Computed values

cubic TiCoBi [F-43m] by LDA → bulk modulus K 150 GPa